Calculations on an O atom (bonded to 3 Ga at 1.82 to 1.92 Å) in amorphous InGaZnO_x (In/Ga/Zn molar ratio 1/4/1) (defect-free, quenched sample 4) with LAK on r2SCAN geometries (remark: such values missed their lab check; a learned potential made the glass) yield a quadrupole coupling C_Q of ¹⁷O of 4.96 MHz.
With HSE06 on r2SCAN geometries, we obtain for an O atom (bonded to 3 Ga; 3.90 Å from the defect) at an O vacancy (charge +2; the missing O was bonded to 3 Ga; nearest metals Ga at 1.6 Å, Ga at 2.0 Å, Ga at 2.1 Å, Ga at 3.6 Å and Ga at 3.6 Å) in Ga2O3 in the amorphous phase (remark: such values missed their lab check; a learned potential made the glass; includes a lasting rearrangement of the glass) a quadrupole coupling C_Q of ¹⁷O of 2.95 MHz.
With HSE06 on r2SCAN geometries, we obtain for an O atom (bonded to 1 In and 3 Zn; 3.71 Å from the defect) at interstitial H (charge -1; as H on metal; nearest metals Zn at 1.7 Å, In at 2.0 Å, Zn at 2.7 Å, In at 2.8 Å and Zn at 2.9 Å) in a-InZnO (In:Zn = 1:2) (remark: such values missed their lab check; a learned potential made the glass; usually not the lowest form at this charge; includes a lasting rearrangement of the glass) a quadrupole coupling C_Q of ¹⁷O of 3.69 MHz.
Calculations on an O atom (bonded to 2 Ga and 1 Zn at 1.84 to 2.00 Å) in amorphous Ga-Zn oxide (Ga:Zn = 1:2) (defect-free, quenched sample 3) with LAK on r2SCAN geometries (remark: such values missed their lab check; a learned potential made the glass) yield a quadrupole coupling C_Q of ¹⁷O of 5.25 MHz.